Computed values

Formula & Space group & Case & Theory & Lowest zone-center optical phonon frequency (negative if imaginary) [cm⁻¹] \\
\hline
In$_{2}$NiPd & P2$_{1}$/m, monoclinic & - & SevenNet-l3i5 (machine-learned potential) & 64.57 \\
Cd$_{2}$SSe & R3m, rhombohedral & (0001) biaxial strain, ε = +0.5% & GGA-PBEsol & 38.24 \\
Li3Sb & Fm-3m & on the lattice of Li3Bi & DFT-LDA & 150.3 \\
ZnCdTe$_{2}$ & R3m, rhombohedral & - & DFT-LDA & 34.92 \\
yttrium platinum bismuth & F-43m, cubic & (111) biaxial strain, ε = -4.5% & GGA-PBEsol & 113.2 \\
Au$_{2}$MgSiS$_{4}$ & Pmn2$_{1}$, orthorhombic & - & GGA-PBE & 23.26 \\
Ti$_{6}$HfN$_{7}$ & C2/m, monoclinic & - & SevenNet-0 (machine-learned potential) & 112.9 \\
HfZrSi$_{2}$ & P2$_{1}$/m, monoclinic & - & PET-MAD-S 1.6 (machine-learned potential) & 112.7 \\